Simulation summary

1. monoclinic NaTl$_2$Cr$_3$F$_{12}$ (C2/m, monoclinic): r²SCAN+U ΔE$_f$ -2.84 eV/atom
2. monoclinic SrPt$_2$As$_2$ (P2$_1$/c, monoclinic): r²SCAN 4d-projected local density of states at the Fermi level per eV per strontium atom 0.38, 5d-projected local density of states at the Fermi level per eV per platinum atom 0.45, 4s-projected local density of states at the Fermi level per eV per arsenic atom 0.069, 4p-projected local density of states at the Fermi level per eV per arsenic atom 0.56